Calculated properties

| crystal | symmetry | theory | ΔE_RPA relative to the competing phase mixture [meV per atom] |
|---|---|---|---|
| monoclinic LiSnF5 | No. 15 | the RPA on the rivals' mixture (on r2SCAN's orbitals) | 10 |
| trigonal GaGeO3 | No. 162 | the RPA on the rivals' mixture (on r2SCAN's orbitals) | 55 |
| ilmenite cadmium metastannate | - | the RPA on the rivals' mixture (on r2SCAN's orbitals) | -2 |
| Ba2CaO3 | Fddd | the RPA on the rivals' mixture (on r2SCAN's orbitals) | 80 |
| orthorhombic SrNb2O4 | No. 57 | the RPA on the rivals' mixture (on r2SCAN's orbitals) | -32 |
| tetragonal ordered In0.5Al0.5Sb | No. 122 | the RPA on the rivals' mixture (on r2SCAN's orbitals) | 0.0 |